Calculations on SrInVO$_4$ (strontium indium vanadium oxide) (Pnma) with PBE+U yield a largest atomic spin magnetic moment of 1.910 Bohr magnetons.
With SevenNet-0 (machine-learned potential), we obtain for L12 Pd$_3$Fe (Pm-3m) an average volume per atom of 14.8 Å^3/atom.
With PBE, we obtain for CsYTi$_2$O$_6$ (cesium yttrium titanium oxide) (P4/mmm) (external pressure of 2.5 GPa) a volumetric change of -1.446 %.
Calculations on TaO2F (P42/mmc) (+3% biaxial strain in the (001) plane, other dimensions held) with PET-OMat-S (machine-learned potential) yield a total energy per atom referenced to zero strain of 36.72 meV atom⁻¹ and a direction-averaged in-plane stress σ$_{ip}$ (positive for tension) of 11.81 GPa.
With PBE+U, we obtain for MgEu2Ga2 (P4/mbm) an average volume per atom of 28.0 Å^3/atom.
As measured, unstrained MnTe (NiAs type, P63/mmc) has a = 4.132, c = 6.712 Å. As measured, unstrained MnTe (hexagonal, P63/mmc) has a density of 6 g/cm³ (298 K). Calculations on MnTe (P63/mmc) (+0.5% biaxial strain in the (11-20) plane) with PBEsol yield a lattice parameter a of 4.000 angstrom, a density ρ of 7.006 g/cm^3, an average nearest-neighbor distance of 2.785 angstrom, a shortest Te–X distance (X in the first shell) of 2.785 angstrom, a largest Te–ligand distance in the first coordination shell of 2.792 angstrom and an out-of-plane strain normal to (11-20) of -0.332 %.
When Ga0.5In0.5As (alloy, F-43m) is measured, the band gap is 0.72 eV (polycrystal, 300 K, direct, n = 5e16 to 2.5e18 cm-3, photoconductivity). Calculations on InGaAs$_2$ (indium gallium arsenide) (P3m1) with HSE06 yield a theoretical electronic band gap of 0.44 eV.
With vdW-DF-cx, we obtain for Mg$_5$S$_4$Se (R3m) a reciprocal of the direction-averaged inverse hole effective mass of 0.750 m_0.